When a surface Ta atom (bonded to 5 N, and to Pt of the adsorbate; 0.5 Å below the adsorbate-free surface's top heavy atom) beside intact adsorbed Pt(MeCp)Me3 on bare, distorted (100) surface of cubic TaN (areal coverage of 0.65 per square nanometer) is calculated with PBEsol ΔSCF on r2SCAN+rVV10 geometries (remark: its lab check passed, but had no case like this; the thin slab distorts; the surface is metastable, as it has a lower form; partly dissociated, with a bond stretched by over 18%; the slab is probably too thin, so it may be 0.4 eV off), the Ta 4f7/2 binding energy shift relative to the substrate peak is 0.02 eV.